First-principles data

short-circuited W(110)/Hf₀.₅Zr₀.₅O₂(001)/W(110) capacitor with a polar Pca2_1 film, 8 cation planes thick, ordered alloy, bcc W strained to fit the film, abrupt single-domain model, polarization counted from cubic fluorite, with 1/2 O added and 1/2 H added for each outermost cation at its top interface, polarized toward the top interface
functional: r2SCAN+rVV10
remark: not checked against measurements
out-of-plane internal field E_int in the film (positive if parallel to the polarization): 0.9 MV/cm

cyclo[C(CH3)(SiCl3)CHCHCHCH] adsorbed on Sc/Si-terminated ScSi(010) (axes c < a < b)
functional: rev-vdW-DF2
remark: some starts fell apart, so it may be short-lived
vibrational zero-point energy change accompanying adsorption: -0.07 eV
net atoms-in-molecules (AIM) charge of the adsorbate: -1.33 e
ΔΦ (after minus before adsorption) at one adsorbate per 1.6 nm²: 0.34 eV
highest-frequency harmonic mode of the adsorbate: 3103 cm-1